DFT results

orthorhombic ordered AgGaSe0.5Te1.5 in Fmm2 was studied in LAK (remark: doubtful: it includes the strain energy of another functional's geometry), where its E_form equals -0.14 eV per atom.
Within SCAN, trigonal Cd6S2SeTe3 in P3m1 (remark: doubtful: it includes the strain energy of another functional's geometry) is found to have an E_form of -0.57 eV per atom.
monoclinic PtVTiS6 in Cm was studied in LDA (remark: doubtful: it includes the strain energy of another functional's geometry), where its E_form equals -0.94 eV per atom.
hexagonal GaRhZr in P-6m2 was studied in SevenNet-l3i5 (machine-learned potential), where its E_form equals -0.73 eV per atom.
Within HSE06, tetragonal NiCu2Ba2O2Se2 in I4/mmm (remark: doubtful: it includes the strain energy of another functional's geometry) is found to have an E_form of -1.46 eV per atom.
trigonal Zn2BePbSe4 in P3m1 was studied in WC (remark: doubtful: it includes the strain energy of another functional's geometry), where its E_form equals -0.52 eV per atom.
rhombohedral Zr3O in R32 was studied in MACE-MPA-0 (machine-learned potential), where its E_form equals -1.44 eV per atom.
orthorhombic IrRu3 in Immm was studied in TM (remark: doubtful: it includes the strain energy of another functional's geometry), where its E_form equals 0.51 eV per atom.
tetragonal ScYS in P4/nmm was studied in PET-MAD-S 1.6 (machine-learned potential), where its E_form equals -1.24 eV per atom.
trigonal ScCuSe2 in P3m1 was studied in RPA@r2SCAN (remark: doubtful: it includes the strain energy of another functional's geometry), where its E_form equals -1.28 eV per atom.
CoAuSn6 in R-3 was studied in rSCAN (remark: doubtful: it includes the strain energy of another functional's geometry), where its E_form equals 0.10 eV per atom.
orthorhombic Al3Ga4N3As4 in Imm2 was studied in TM (remark: doubtful: it includes the strain energy of another functional's geometry), where its E_form equals -0.29 eV per atom.
VMo3B4 in Cmc21 (Cmc21 order with 50% unlike pairs) was studied in r2SCAN-L (remark: doubtful: it includes the strain energy of another functional's geometry), where its E_form equals -0.54 eV per atom.
tetragonal AuSc2Mg2 in I4/mmm was studied in PBEsol, where its E_form equals -0.34 eV per atom.
Within PBEsol, rhombohedral BiSnInPd3 in R3 is found to have an E_form of -0.33 eV per atom.
tetragonal Ni6FeMn in P4/mmm was studied in MACE-MPA-0 (machine-learned potential), where its E_form equals -0.11 eV per atom.
ScBN2 in Aem2 was studied in r2SCAN+rVV10, where its E_form equals -1.45 eV per atom.
Within MS-B86bl, monoclinic Zr3LiO6 in Cm (remark: doubtful: it includes the strain energy of another functional's geometry) is found to have an E_form of -2.98 eV per atom.
SrMg5Ga2 in Immm was studied in PBEsol, where its E_form equals -0.22 eV per atom.
Within PBEsol, orthorhombic RhAsS in Pmn2_1 is found to have an E_form of -0.67 eV per atom.
rhombohedral SnZn6SSe6 in R3m was studied in PBEsol, where its E_form equals -0.41 eV per atom.
Mg2InN in R-3m was studied in LDA, where its E_form equals -0.74 eV per atom.
Within GAM, cubic IrCoRu6 in Pm-3 (remark: doubtful: it includes the strain energy of another functional's geometry) is found to have an E_form of 0.35 eV per atom.
Within HSE06+D3(BJ), trigonal TaHf4S9Te in P3m1 (remark: doubtful: it includes the strain energy of another functional's geometry) is found to have an E_form of -1.60 eV per atom.
Within r2SCAN, rhombohedral BiNbCa2O6 in R3 is found to have an E_form of -2.76 eV per atom.
Within HSE06, orthorhombic BiNa2K in Pmmn (remark: doubtful: it includes the strain energy of another functional's geometry) is found to have an E_form of -0.44 eV per atom.
Within SCAN, hexagonal InTi4As3 in P6_3/mmc (remark: doubtful: it includes the strain energy of another functional's geometry) is found to have an E_form of -0.75 eV per atom.
Within HSE06, Zr3Ti3CoSeS in P-6 is found to have an E_form of -0.81 eV per atom.
Within rSCAN, HfZr2PtAu2Al3 in Amm2 (remark: doubtful: it includes the strain energy of another functional's geometry) is found to have an E_form of -0.88 eV per atom.
tetragonal TaFePb2O6 in P4/mmm was studied in OFR2 (remark: not the ground state; doubtful: it includes the strain energy of another functional's geometry), where its E_form equals -1.86 eV per atom.
Within GAM, tetragonal Ga4CuNi5 in P4/mmm (remark: doubtful: it includes the strain energy of another functional's geometry) is found to have an E_form of -0.54 eV per atom.
tetragonal Au5Ta in P4/mmm was studied in OFR2, where its E_form equals -0.06 eV per atom.